Computed values

oxygen-deficient Al-doped rutile TiO<sub>2</sub> (2 Ti-site Al and 1 O vacancy in 12 f.u.), space group P1, single quasi-random configuration, relaxed stress-free cell by HSE06 on r2SCAN+rVV10 geometries (remark: not checked against measurements) => theoretical band gap E<sub>g</sub> 3.5 eV